With DFT-r2SCAN, we obtain for orthorhombic Mg1 Pb4 S1 Se4 (Immm) an E_form of -0.81 eV per atom. Calculations on trigonal Ge1 Mo2 (P-31m) with PET-OMAD-S (machine-learned potential) yield an E_form of 0.38 eV per atom. Calculations on chalcopyrite silver gallium telluride with DFT-r2SCAN yield an E_form of -0.34 eV per atom. As measured, it has a formation enthalpy of -119.6 kJ/mol (298 K, EMF). With DFT-PBEsol, we obtain for HfPt2Ag (P4/mmm) an E_form of -0.76 eV per atom. Calculations on Cu5S2SeTe2 (R3m) with DFT-r2SCAN yield an E_form of -0.15 eV per atom. With WC, we obtain for C38-type MnGeAl (remark: doubtful: it includes the strain energy of another functional's geometry) an E_form of -0.06 eV per atom. With r2SCAN+rVV10, we obtain for orthorhombic Ag2 Ga1 Ge1 Sr1 (Imm2) (remark: doubtful: it includes the strain energy of another functional's geometry) an E_form of -0.34 eV per atom. With DFT-r2SCAN, we obtain for MgCdSTe (P3m1) an E_form of -0.95 eV per atom. With OFR2, we obtain for rhombohedral Ge1 P1 Rb1 (R3m) an E_form of -0.30 eV per atom. Calculations on tetragonal Ag2 Al1 Ga1 S4 (I-4) with DFT (LDA) (remark: doubtful: it includes the strain energy of another functional's geometry) yield an E_form of -0.69 eV per atom. Calculations on Pt3Cd (P4/mmm) with DFT (LDA) yield an E_form of -0.13 eV per atom. With r2SCAN+rVV10, we obtain for orthorhombic Co2 Hf1 Ti1 W2 (Imm2) an E_form of -0.03 eV per atom. Calculations on rhombohedral Ge4 Pt1 S2 Se3 (R3m) with DFT-HSE06 yield an E_form of -0.07 eV per atom. With DFT-PBEsol, we obtain for trigonal C4 Ge1 Mo1 W2 (P3m1) an E_form of 0.55 eV per atom. With PET-OMAD-S (machine-learned potential), we obtain for Sc4C2SSe (P-6m2) an E_form of -1.33 eV per atom. With DFT (LDA), we obtain for trigonal Al8 Ca1 La3 (P3m1) (remark: doubtful: it includes the strain energy of another functional's geometry) an E_form of -0.44 eV per atom. Calculations on CaScCu2Al2 (P-3m1) with vdW-DF3-opt2 yield an E_form of -0.38 eV per atom. Calculations on orthorhombic Ge3 Hf1 N2 Zr4 (Fmmm) with rev-vdW-DF2 (remark: doubtful: it includes the strain energy of another functional's geometry) yield an E_form of -0.45 eV per atom. With N12, we obtain for rhombohedral As3 Ga3 In2 P2 (R3m) an E_form of -0.26 eV per atom. With RPA@r2SCAN, we obtain for Bi3GaO (Pm-3m) an E_form of -0.02 eV per atom. With r2SCAN-L, we obtain for LaCo2BGe (I4mm) (remark: doubtful: it includes the strain energy of another functional's geometry) an E_form of -0.47 eV per atom. Calculations on SrZn2P (I-4m2) with r2SCAN+rVV10 (remark: doubtful: it includes the strain energy of another functional's geometry) yield an E_form of -0.49 eV per atom. With DFT (LDA), we obtain for rhombohedral Cs1 H2 Pt1 Rb1 (R3m) an E_form of -0.36 eV per atom. With PET-OMat-S (machine-learned potential), we obtain for CaPtP (P63/mmc) an E_form of -1.12 eV per atom. With DFT-r2SCAN, we obtain for BaMgYWO6 (Cm) an E_form of -2.85 eV per atom. With PET-OMat-S (machine-learned potential), we obtain for tetragonal Si1 Ta1 Zn2 (P4/mmm) an E_form of -0.03 eV per atom. With optB88-vdW, we obtain for RuAuZnSn (F-43m) an E_form of 0.13 eV per atom. With r2SCAN+SOC, we obtain for hexagonal Al1 C1 Mo1 Ta1 (P6_3mc) an E_form of -0.40 eV per atom. Calculations on trigonal Bi1 H6 Li1 (P312) with DFT-PBEsol yield an E_form of 0.44 eV per atom. Calculations on tetragonal Fe1 Rh1 Zr2 (P4/mmm) with DFT (LDA) (remark: doubtful: it includes the strain energy of another functional's geometry) yield an E_form of -0.50 eV per atom. Calculations on Li2BaSnO4 (I-42m) with MACE-MPA-0 (machine-learned potential) yield an E_form of -2.14 eV per atom. With SG4, we obtain for tetragonal Al1 Ge1 Sc1 (I4/mmm) an E_form of -0.66 eV per atom.